Computed values

DFT (r2SCAN) gives Hf₃LuC₄ (space group #65) a formation energy of -0.9 eV/atom.
DFT (r2SCAN) gives NaLi2BaYCd2Sb4 (space group P21/m) a formation energy of -0.8 eV/atom.
DFT (r2SCAN) predicts that BaSn₂O₆H₆ (space group #148) has a formation energy of -1.4 eV/atom.
r2SCAN+rVV10 gives SnGeTeSe (space group #160) a formation energy of -0.2 eV/atom.
r2SCAN+rVV10 predicts that PdCaO₂ (space group #123) has a formation energy of -1.9 eV/atom.
DFT (r2SCAN) gives Zn₁₁Pt₆Sc₂ (space group #166) a formation energy of -0.5 eV/atom.
DFT (r2SCAN) predicts that CdBeSi₂P₄ (space group #82) has a formation energy of -0.3 eV/atom.
r2SCAN+D4 gives Sc₂GeSe₄ (space group #166) a formation energy of -1.4 eV/atom.
HSE06+D3 predicts that Bi₂GeTe₄ (space group #166) has a formation energy of -0.2 eV/atom. Experiment gives it a formation enthalpy of -114 kJ/mol.
DFT (r2SCAN) predicts that Cu₂Ti₃O (space group #213) has a formation energy of -1.0 eV/atom.
r2SCAN+U gives CoNi₂KO₆ (space group #15) a formation energy of -1.2 eV/atom.
DFT (r2SCAN) gives Ir2TeO6 (space group P42/mnm) a formation energy of -0.8 eV/atom.
hybrid DFT (HSE06) gives Th₅Bi₂La₂O₁₀ (space group #139) a formation energy of -3.4 eV/atom.
DFT (r2SCAN) gives TiHf₃B₂C₃ (space group #156) a formation energy of -1.0 eV/atom.
DFT (r2SCAN) gives TlAsO₂ (space group #57) a formation energy of -1.1 eV/atom.
DFT (r2SCAN) gives PmNi3Ge2 (space group P6/mmm) a formation energy of -0.5 eV/atom.
r2SCAN+rVV10 gives HgSr₂As₂ (space group #36) a formation energy of -1.1 eV/atom.
r2SCAN+rVV10 gives Al₄Zn₃BeSb₄Te₄ (space group #6) a formation energy of -0.4 eV/atom.
DFT (r2SCAN) predicts that MgK₄P₁₄ (space group #1) (non-spin-polarized) has a formation energy of -0.4 eV/atom.
DFT (r2SCAN) predicts that lanthanum heptatantalate (LaTa₇O₁₉) (space group #188) has a formation energy of -3.2 eV/atom.
vdW-DF-cx gives NiAs-type rhodium monotelluride a formation energy of -0.3 eV/atom.
DFT (r2SCAN) gives Hf₆ON₂ (space group #162) a formation energy of -1.5 eV/atom.
DFT (r2SCAN) gives Be₂Ti₂C₃ (space group #194) a formation energy of -0.5 eV/atom.
DFT (r2SCAN) predicts that Be₅Ni₃ (space group #229) has a formation energy of -0.3 eV/atom.
DFT (r2SCAN) gives SnGa₂Be₂O₇ (space group #36) a formation energy of -2.2 eV/atom.
r2SCAN+U gives Co₃C₂O₁₀Se₂ (space group #12) a formation energy of -1.2 eV/atom.
DFT (r2SCAN) gives Fe3Ga2Te3 (space group P-3m1) a formation energy of -0.2 eV/atom.
DFT (r2SCAN) gives TaHfN (space group #129) a formation energy of -1.2 eV/atom.
r2SCANh gives Nb₃LuO₆ (space group #193) a formation energy of -3.0 eV/atom.
DFT (r2SCAN) gives PtNiFe₂ (space group #123) a formation energy of -0.2 eV/atom.
r2SCAN+rVV10 gives Sm₂Hg₂W₃O₁₆S (space group #1) a formation energy of -2.3 eV/atom.
DFT (r2SCAN) gives CdBaTe₂ (space group #122) a formation energy of -1.2 eV/atom.